Calculated properties

| formula | symmetry | functional | frequency shift per unit pressure of the highest Gamma-point phonon [cm⁻¹ per GPa] | −∂ln ω/∂ln V of the highest-frequency phonon at Γ | dω/dP of the highest Raman-active mode [cm⁻¹ per GPa] | minimum Grüneisen parameter of zone-center modes above 50 cm⁻¹ | B (hydrostatic compression) [GPa] | ω_max(Γ) without LO-TO splitting [cm-1] |
|---|---|---|---|---|---|---|---|---|
| In2Au | #225 | r2SCAN | 4.61 | 2.54 | 3.54 | 2.01 | 65 | 119 |
| Sc4Ni7Si6 | Im-3m | r2SCAN | 3.99 | 1.48 | 3.00 | 1.14 | 145 | 389 |